DFT results

Q: What does DFT (r2SCAN) give for a Zn atom (bonded to 5 O; 2.98 Å from the defect) at interstitial H (charge -1; as H on metal; nearest metals In at 1.9 Å, Zn at 1.9 Å, Zn at 3.0 Å, In at 3.1 Å and In at 3.3 Å) in a-InGaZnO (In:Ga:Zn = 5:1:6) (remark: not checked against measurements; a learned potential made the glass; usually not the lowest form at this charge; without the cell's charged background, about 0.2 eV higher per unit of positive charge; with the core hole its sign may differ)?
A: The ΔEB(Zn 1s, initial state) with respect to the pristine-film Zn average is -0.12 eV and the Zn 1s BE shift (initial state only, same atom, defective minus pristine) is 0.05 eV.

Q: What does DFT (r2SCAN) give for a Zn atom (bonded to 4 O; 3.39 Å from the defect) at interstitial H (charge -1; as H on metal; nearest metals Ga at 1.6 Å, Ga at 1.8 Å, Ga at 2.6 Å, Zn at 2.7 Å and Zn at 3.4 Å) in low-density non-crystalline InGaZnO₄ (mass density 5.24 g/cm³) (remark: not checked against measurements; a learned potential made the glass; usually not the lowest form at this charge; without the cell's charged background, about 0.2 eV higher per unit of positive charge; with the core hole its sign may differ)?
A: The ΔEB(Zn 1s, initial state) with respect to the pristine-film Zn average is -0.31 eV and the Zn 1s BE shift (initial state only, same atom, defective minus pristine) is -0.01 eV.

Q: What does DFT (r2SCAN) give for a Zn atom (bonded to 4 O; 3.67 Å from the defect) at an O vacancy holding one H (charge +1; as H on metal; the missing O was bonded to 2 Ga and 1 Zn; nearest metals Ga at 1.7 Å, Zn at 1.8 Å, Ga at 3.0 Å, Zn at 3.5 Å and Zn at 3.5 Å) in amorphous gallium-zinc oxide (1:5 Ga:Zn) (remark: not checked against measurements; a learned potential made the glass; includes a lasting rearrangement of the glass; without the cell's charged background, about 0.2 eV higher per unit of positive charge; with the core hole its sign may differ)?
A: The ΔEB(Zn 1s, initial state) with respect to the pristine-film Zn average is 0.27 eV and the Zn 1s BE shift (initial state only, same atom, defective minus pristine) is -0.33 eV.

Task: estimate the DFT (r2SCAN) result for a Zn atom (bonded to 4 O; 3.82 Å from the defect) at an O vacancy (charge +2; the missing O was bonded to 1 In, 1 Ga and 1 Zn; nearest metals Zn at 2.4 Å, In at 2.9 Å, Ga at 3.2 Å, Ga at 3.3 Å and Ga at 3.4 Å) in amorphous In-Ga-Zn oxide (In:Ga:Zn = 1:3:2) (remark: not checked against measurements; a learned potential made the glass; without the cell's charged background, about 0.2 eV higher per unit of positive charge; with the core hole its sign may differ).
Answer: ΔEB(Zn 1s, initial state) with respect to the pristine-film Zn average -0.41 eV and Zn 1s BE shift (initial state only, same atom, defective minus pristine) 0.06 eV

Q: What does DFT (r2SCAN) give for a Zn atom (bonded to 4 O; 2.78 Å from the defect) at interstitial H (charge -1; as a hydroxyl; nearest metals In at 2.5 Å, In at 2.6 Å, In at 2.7 Å, Zn at 2.8 Å and In at 2.8 Å) in a-InGaZnO (In:Ga:Zn = 3:1:1) (remark: not checked against measurements; a learned potential made the glass; metals trap two of the electrons, and in HSE06 such forms are almost never as stable as charge +1; includes a lasting rearrangement of the glass; without the cell's charged background, about 0.2 eV higher per unit of positive charge; with the core hole its sign may differ)?
A: The ΔEB(Zn 1s, initial state) with respect to the pristine-film Zn average is 0.39 eV and the Zn 1s BE shift (initial state only, same atom, defective minus pristine) is 0.12 eV.

Task: estimate the DFT (r2SCAN) result for a Zn atom (neighbours O at 1.94, 1.97, 2.15 and 2.43 Å; H at 1.66 Å; nearest metal Zn at 2.97 Å; 1.66 Å from the defect) at an O vacancy holding one H (charge -1; as H on metal; the missing O was bonded to 1 In, 1 Ga and 1 Zn; nearest metals In at 2.0 Å, Zn at 2.1 Å, Ga at 2.6 Å, Ga at 3.2 Å and Zn at 3.5 Å) in a-InGaZnO (In:Ga:Zn = 1:2:1) (remark: not checked against measurements; a learned potential made the glass; metals trap two of the electrons, and in HSE06 such forms are almost never as stable as charge +1; includes a lasting rearrangement of the glass; without the cell's charged background, about 0.2 eV higher per unit of positive charge; with the core hole its sign may differ).
Answer: ΔEB(Zn 1s, initial state) with respect to the pristine-film Zn average 0.43 eV and Zn 1s BE shift (initial state only, same atom, defective minus pristine) 0.65 eV

Task: estimate the DFT (r2SCAN) result for a Zn atom (bonded to 4 O; 3.56 Å from the defect) at an O vacancy holding one H (charge -1; as H on metal; the missing O was bonded to 1 In, 1 Ga and 1 Zn; nearest metals Ga at 2.0 Å, In at 2.1 Å, Zn at 2.4 Å, In at 3.2 Å and Zn at 3.5 Å) in a-InGaZnO (In:Ga:Zn = 1:1:4) (remark: not checked against measurements; a learned potential made the glass; it may ionize in a larger cell; metals trap two of the electrons, and in HSE06 such forms are almost never as stable as charge +1; without the cell's charged background, about 0.2 eV higher per unit of positive charge; with the core hole its sign may differ).
Answer: ΔEB(Zn 1s, initial state) with respect to the pristine-film Zn average 0.23 eV and Zn 1s BE shift (initial state only, same atom, defective minus pristine) 0.06 eV

Task: estimate the DFT (r2SCAN) result for a Zn atom (bonded to 4 O; 3.93 Å from the defect) at an O vacancy (charge 0; the missing O was bonded to 1 In and 3 Zn; nearest metals Zn at 1.8 Å, Zn at 1.8 Å, Zn at 1.8 Å, In at 2.2 Å and Zn at 3.1 Å) in amorphous In-Zn oxide (In:Zn = 1:3) (remark: not checked against measurements; a learned potential made the glass; includes a lasting rearrangement of the glass; with the core hole its sign may differ).
Answer: ΔEB(Zn 1s, initial state) with respect to the pristine-film Zn average -0.13 eV and Zn 1s BE shift (initial state only, same atom, defective minus pristine) -0.02 eV